Calculated properties

- Pca2_1 Hf₀.₅Zr₀.₅O₂(001) ferroelectric capacitor with RuAl(110) top and bottom electrodes in short circuit, 8 cation planes thick, ordered alloy, CsCl-type RuAl strained to fit the film, abrupt single-domain model, polarization counted from cubic fluorite, with 1 O added for each outermost cation at its top interface, polarized toward the top interface: r2SCAN+rVV10 (remark: not checked against measurements; includes any change in the interface's reconstruction) uncorrected oxygen incorporation energy at the stoichiometric interface with respect to O₂ at 0 K -3.87 eV per O added
- a shorted capacitor of polar (Pca21) HfO2 (001) between Mo(110) electrodes, 8 cation planes thick, bcc Mo strained to fit the film, abrupt single-domain model, polarization counted from cubic fluorite, with 1 O added for each outermost cation at its top interface, polarized away from the top interface: PBEsol on r2SCAN+rVV10 geometries (remark: not checked against measurements; an energy is sensitive to the k-mesh; includes any change in the interface's reconstruction) uncorrected oxygen incorporation energy at the stoichiometric interface with respect to O₂ at 0 K -3.77 eV per O added